Calculated properties

| Crystal | Case | Method | Remark | Overall reaction energy per atom removed [eV] |
|---|---|---|---|---|
| CuCl(110) | reaction Cu* + Cl* + Hacnac(g) → Cu vacancy + Cu(acnac)(g) + HCl(g) (acnac = 4-iminopent-2-en-2-olate) at a top Cu atom (originally bonded to 3 Cl), 1.60 nm² cell | ωB97M-V//r2SCAN+rVV10 | r2SCAN+rVV10 missed its lab check on which materials etch; the whole slab distorted, so it may not be the real surface | 2.94 |